First-principles data

Crystal; Symmetry; Method; Result
cubic Ca₂Si; -; r2SCAN, at 300 K with vibrations; r2SCAN volume at 300 K including vibrational effects 31.01 Å^3/atom
hafnium osmium telluride (Hf₆OsTe₂); P-62m; rev-vdW-DF2; computed energy gap 0.0 eV
yttrium carbide (Y₂C); Fd-3m; r2SCAN+rVV10; heat of formation -0.4 eV/atom
cadmium aluminum tin phosphide (CdAl₂SnP₄); I-42m; r²SCAN; heat of formation -0.4 eV/atom
cinnabar-type HgSe; P3221; an optimally tuned hybrid (PBE-based); "tuned short-range Fock exchange fraction α 25.0 %; spatial spread of the Wannier orbital on which the hybrid functional is tuned 3.60 Å²"
calcium beryllium fluoride (CaBeF₄); I4₁/a; r²SCAN; bulk modulus K 95 GPa
lithium gallium germanide (Li₂GaGe); Fm-3m; PBE; magnetic moment per atom 0.0 μB/atom
CaCu5-type YNi₅; -; r²SCAN; "root-mean-square Fermi speed ⟨v_F²⟩^(1/2) 3.68 10⁵ m/s; majority-spin plasma frequency squared minus minority-spin plasma frequency squared 1.6 eV²"